Simulation summary

Compound	Space group	Theory	Result
LaAgAl5	P4/mmm, #123	r2SCAN	average La Bader charge 0.94 e; average Ag Bader charge -2.45 e; average Al Bader charge 0.30 e
PdAs2	Pnnm, #58	r2SCAN	average Pd Bader charge -0.12 e; average As Bader charge 0.06 e
CoTi4Te8	C2/m, #12	r2SCAN+rVV10	average Co Bader charge 0.39 e; average Ti Bader charge 1.46 e; average Te Bader charge -0.78 e
SrMg2Pd	Cmcm, #63	r2SCAN	average Sr Bader charge 1.26 e; average Mg Bader charge 0.94 e; average Pd Bader charge -3.14 e
C10H9Br4N3Pt	P21/m, #11	r2SCAN+rVV10	average Pt Bader charge 0.90 e; average C Bader charge 0.30 e; average N Bader charge -1.28 e; average H Bader charge 0.15 e; average Br Bader charge -0.36 e
Na2BiSbSe4	I-4m2	r2SCAN+rVV10	average Na Bader charge 0.85 e; average Bi Bader charge 1.17 e; average Sb Bader charge 1.00 e; average Se Bader charge -0.97 e
VPdCu	P4/nmm, #129	r2SCAN	average V Bader charge 0.64 e; average Pd Bader charge -0.73 e; average Cu Bader charge 0.08 e
CaMgPd4Sn2	R-3m, #166	r2SCAN	average Ca Bader charge 1.38 e; average Mg Bader charge 1.62 e; average Pd Bader charge -0.88 e; average Sn Bader charge 0.26 e
Ca3Ru2Zn9	Immm	r2SCAN	average Ca Bader charge 1.37 e; average Ru Bader charge -0.82 e; average Zn Bader charge -0.27 e
NiB2S4O16	C2/c	r2SCAN+U	average Ni Bader charge 1.53 e; average B Bader charge 2.46 e; average S Bader charge 4.09 e; average O Bader charge -1.43 e
Au2InTe	P4/mmm, #123	r2SCAN	average Au Bader charge -0.51 e; average In Bader charge 0.76 e; average Te Bader charge 0.26 e
TiNb2Zn6	P6/mmm, #191	r2SCAN	average Ti Bader charge 1.18 e; average Nb Bader charge 0.86 e; average Zn Bader charge -0.48 e
Ba2ZnGa3	Fmmm, #69	r2SCAN	average Ba Bader charge 1.22 e; average Zn Bader charge -0.44 e; average Ga Bader charge -0.66 e
Ba3PtAu	C2/m, #12	r2SCAN	average Ba Bader charge 1.10 e; average Pt Bader charge -1.79 e; average Au Bader charge -1.51 e
PbUHfS6	P-31c, #163	r2SCAN+rVV10	average Pb Bader charge 1.20 e; average U Bader charge 2.19 e; average Hf Bader charge 2.23 e; average S Bader charge -0.94 e
MnPd5Al	P4/mmm, #123	r2SCAN	average Mn Bader charge 0.97 e; average Pd Bader charge -0.60 e; average Al Bader charge 2.01 e